Within MACE-MPA-0 (machine-learned potential), rhombohedral ordered Al₁.₅Ga₀.₅S₃ (space group R3) (+1.5% uniaxial strain parallel to [0001]) is found to have an energy relative to the unstrained cell of 1.736 meV/atom and a uniaxial stress, positive in tension of 2.084 GPa.

Within r2SCAN meta-GGA, orthorhombic VBi₂O₅ (space group Cmc2₁) is found to have a net magnetic moment of 0.00 μB/atom.

Within MACE-MPA-0 (machine-learned potential), monoclinic SnBaS₂ (space group P2₁/c) (ε = +2% along [010], all other strain components zero) is found to have an energy relative to the unstrained cell of 1.304 meV/atom and a uniaxial stress, positive in tension of 0.663 GPa.

Within DFT-LDA, antifluorite Li2S (space group Fm-3m) is found to have a hole mass (harmonic mean over directions) of 0.699 m_e.

trigonal SnZn₂Te₃ (space group P3m1) was studied in rev-vdW-DF2, where its density equals 5.218 g/cm³, its mean distance to the nearest neighbour equals 2.722 Å, its lattice constant a equals 4.354 Å, its lattice constant c equals 12.26 Å and its mean distance from the Sn site to its 4 nearest neighbours equals 3.127 Å.

trigonal PdCuAgCo (space group P3m1) (biaxial ε∥ = +2.4%, (0001) plane) was studied in r2SCAN meta-GGA, where its net magnetic moment equals 0.54 μB/atom.

A two-dimensional structure of ordered MoSe₀.₅Te₁.₅ (-0.5% in-plane uniaxial strain perpendicular to the shortest lattice vector) was studied in DFT (PBEsol), where its lattice constant a equals 3.432 Å, its lattice constant b equals 5.901 Å, its mean distance to the nearest neighbour equals 2.608 Å, its height between the outermost atoms equals 3.681 Å, its shortest distance from Se to its first shell of neighbours equals 2.518 Å and its longest distance from Se to its first shell of neighbours equals 2.531 Å.

Within PET-OMat-S (machine-learned potential), orthorhombic Mo₂WTaP₄ (space group Amm2) is found to have a lowest optical phonon at the zone centre (negative if imaginary) of 114.1 cm⁻¹.